* MnBr2 (manganese(II) bromide) (C2/m, No. 12), +0.8% biaxial strain in the (001) plane: rVV10 maximum local spin moment 4.390 Bohr magnetons, strain energy 0.708 meV/atom, mean in-plane stress σ_∥ (positive = tensile) 0.519 GPa [experimental value: unstrained MnBr2 (trigonal, P-3m1): ordered moment = 5 μB (for Mn, 1.35 K)]
* IrSi2 (Fm-3m), +2.4% uniaxial strain along [001]: DFT-PBEsol mean density of states in a window of roughly ±0.2 eV centred on E_F 0.339 states/eV per atom, average band velocity magnitude at E_F 8.054 10⁵ m/s, strain energy 0.521 meV/atom, σ (uniaxial, tension positive) 0.796 GPa
* GeSi3O8 (Cmmm, No. 65), -0.75% uniaxial strain along [010]: DFT-PBE atomic volume 8 Å3/atom
* scandium lanthanum oxide (Sc3LaO6) (R3, No. 146): DFT-PBE crystal density 4.724 g/cm³, mean NN distance 2.111 angstrom, a 5.575 angstrom, cell length c 14.49 angstrom, mean distance d_avg of the 6 nearest atoms from the La site 2.492 angstrom
* Si3Sn (Cm, No. 8): DFT-PBEsol atomic volume 19 Å3/atom
* Cd3S2Se (P3m1): r2SCAN0+D4 theoretical minimum direct band gap 2.446 eV
* Mg2SnGeO6 (Cm, No. 8), +1.6% biaxial strain in the (100) plane: rigid-ion Morse (force field) atomic volume 12 Å3/atom
* ZrTiS2Se2 (P-3m1, No. 164): PBE+D3(BJ) a 3.558 angstrom, cell length c 11.57 angstrom, crystal density 4.728 g/cm³, mean NN distance 2.550 angstrom